PET-OMat-S (machine-learned potential) predicts that Fe_Ni (next to 8 Al and 6 Ni) in Al₄Ni₃Ru (#123) (1 in 12) has a substitution energy E_sub of 0.6 eV.
PBEsol predicts that In_Ta in D022 tantalum trialuminide (1 in 9) has a substitution energy E_sub of 3.1 eV.
AM05 gives W_Si in A15 trimolybdenum silicide (#223) (1 in 8) (remark: doubtful: it includes the strain energy of another functional's geometry) a substitution energy E_sub of 2.7 eV.
r2SCAN+rVV10 gives Nb_Fe in CuAl2-type iron distannide (1 in 8) (remark: not the ground state) a substitution energy E_sub of -0.4 eV.
PET-OMat-S (machine-learned potential) gives Ga substituting for Si (next to 1 Ge, 4 Si and 5 W) in WGeSi (P4mm) (1 in 16) a substitution energy E_sub of 0.6 eV.
PBEsol gives Zn_Ag (site 1 of 2) in Ag₂BaSe₃SnTe (#1) (1 in 8) a substitution energy E_sub of 0.1 eV.
HSE06 predicts that As_N in NNiSiSr (#129) (1 in 8) has a substitution energy E_sub of 1.9 eV.
r2SCAN+SOC gives Ge_Ga (site 3 of 3) in AlAs₄Ga₃ (#4) (1 in 12) (remark: doubtful: it includes the strain energy of another functional's geometry) a substitution energy E_sub of 1.2 eV.
N12 gives Ni substituting for Rh (12-fold site) in LaSc2Rh9 (C2/m) (1 in 27) (remark: doubtful: it includes the strain energy of another functional's geometry) a substitution energy E_sub of -0.1 eV.
SevenNet-l3i5 (machine-learned potential) gives P_Se in NaCl-type stannous selenide (1 in 16) a substitution energy E_sub of 0.9 eV.
PBEsol gives In substituting for Si (5-fold site) in Ca2Zn4GeSi3 (C222) (1 in 9) a substitution energy E_sub of 0.5 eV.
PBEsol+D3(BJ) gives K_Ag in AgBHg₂Se₄ (#82) (1 in 4) (remark: doubtful: it includes the strain energy of another functional's geometry) a substitution energy E_sub of -1.3 eV.
WC gives In_Hg in HgO₂Sr (#166) (1 in 7) (remark: doubtful: it includes the strain energy of another functional's geometry) a substitution energy E_sub of 0.0 eV.
r2SCAN gives Mg_Cu in CaCuLaSe₂Te (#63) (1 in 6) a substitution energy E_sub of -0.2 eV.
optB86b-vdW gives Se substituting for Te in cinnabar CdTe (P3121) (1 in 12) (remark: doubtful: it includes the strain energy of another functional's geometry) a substitution energy E_sub of -0.3 eV.
r2SCAN+D3(BJ) predicts that N_S (site 5 of 5) in S₅SeTe₂Zr₄ (#6) (1 in 15) has a substitution energy E_sub of 1.0 eV.